Computed values

formula	symmetry	system	functional	length of the most stretched Si–C bond at 0% shear strain [Å]	length of the most stretched Si–C bond at 1.4% shear strain [Å]	length of the most stretched Si–C bond at 3.5% shear strain [Å]	length of the most stretched Si–C bond at 7% shear strain [Å]	length of the most stretched Si–C bond at 10.5% shear strain [Å]	length of the most stretched Si–C bond at 14% shear strain [Å]
silicon carbide (SiC)	P6$_{3}$mc	polytype 6H, shear plane (10$\bar{1}$0), shear direction [$\bar{1}$2$\bar{1}$0], other σ$_{ij}$ = 0	r2SCAN	1.884	1.889	1.897	1.911	1.924	1.939